We ran r²SCAN on orthorhombic Zn₂SiO₅ (Imm2, #44) and found that its D_calc is 3.65 g/cm^3, its E_compound − E_competing phases is 115 meV atom⁻¹ and its cohesive energy (E_coh) is 4.60 eV/atom.
When hexagonal Na₆MnTe₄ (P6₃mc, #186) is calculated with r²SCAN+rVV10, the D_calc is 3.54 g/cm^3, the E_compound − E_competing phases is 6 meV atom⁻¹ and the cohesive energy (E_coh) is 2.86 eV/atom.
We ran r²SCAN on orthorhombic Y₃In₅ (Cmcm, #63) and found that its D_calc is 6.73 g/cm^3, its E_compound − E_competing phases is -27 meV atom⁻¹, its cohesive energy (E_coh) is 3.67 eV/atom and its DOS at EF is 0.48 per eV per atom.
When Ag2Te3S (Cc) is calculated with r²SCAN+rVV10, the D_calc is 6.69 g/cm^3, the E_compound − E_competing phases is 50 meV atom⁻¹ and the cohesive energy (E_coh) is 2.83 eV/atom.
When As4Te5Se (Cm) is calculated with r²SCAN+rVV10, the D_calc is 6.11 g/cm^3, the E_compound − E_competing phases is 26 meV atom⁻¹ and the cohesive energy (E_coh) is 2.75 eV/atom.
We ran r²SCAN on orthorhombic Y₃GaO₆ (Cmc2₁, #36) and found that its D_calc is 5.42 g/cm^3, its E_compound − E_competing phases is 1 meV atom⁻¹ and its cohesive energy (E_coh) is 6.67 eV/atom.
When monoclinic Zr₅Se₈ (Cm, #8) is calculated with r²SCAN+rVV10, the D_calc is 5.88 g/cm^3, the E_compound − E_competing phases is 78 meV atom⁻¹, the cohesive energy (E_coh) is 5.46 eV/atom and the DOS at EF is 0.45 per eV per atom.
We ran r²SCAN+rVV10 on triclinic Ca₈Tm₄CuIn₄Se₂₀ (P1, #1) (no spin) and found that its D_calc is 5.49 g/cm^3 and its DOS at EF is 0.13 per eV per atom.
When Th5As4Se (Immm) is calculated with r²SCAN+rVV10, the D_calc is 9.56 g/cm^3, the E_compound − E_competing phases is 2 meV atom⁻¹, the cohesive energy (E_coh) is 6.31 eV/atom and the DOS at EF is 0.58 per eV per atom.
When BaPt2 (Fd-3m) is calculated with r²SCAN+rVV10, the D_calc is 13.98 g/cm^3, the E_compound − E_competing phases is -81 meV atom⁻¹, the cohesive energy (E_coh) is 5.69 eV/atom and the DOS at EF is 0.46 per eV per atom.
We ran r²SCAN on rhombohedral Y₄SeS₂ (R3̄m, #166) and found that its D_calc is 4.89 g/cm^3, its E_compound − E_competing phases is -1 meV atom⁻¹, its cohesive energy (E_coh) is 5.44 eV/atom and its DOS at EF is 0.41 per eV per atom.
We ran optB86b-vdW on orthorhombic LiH₂SeI (Pmma, #51) and found that its D_calc is 3.45 g/cm^3 and its E_compound − E_competing phases is 57 meV atom⁻¹.
When BiSc5Te4 (Immm) is calculated with r²SCAN, the D_calc is 6.07 g/cm^3, the E_compound − E_competing phases is 64 meV atom⁻¹, the cohesive energy (E_coh) is 4.34 eV/atom and the DOS at EF is 0.68 per eV per atom.
When SrTiN2 (P4/nmm) is calculated with r²SCAN, the D_calc is 4.68 g/cm^3, the E_compound − E_competing phases is -134 meV atom⁻¹ and the cohesive energy (E_coh) is 5.62 eV/atom.
When trigonal thallium pyrovanadate (P3̄m1, #164) is calculated with r²SCAN+rVV10, the D_calc is 7.45 g/cm^3, the E_compound − E_competing phases is -22 meV atom⁻¹ and the cohesive energy (E_coh) is 4.90 eV/atom. As measured, Tl4V2O7 (phase not stated) has a density of 8.21 g/cm³ (292 K).
We ran r²SCAN+rVV10 on tetragonal YNiB₄ (I4/mmm, #139) and found that its D_calc is 5.31 g/cm^3, its E_compound − E_competing phases is -31 meV atom⁻¹, its cohesive energy (E_coh) is 6.38 eV/atom and its DOS at EF is 0.28 per eV per atom.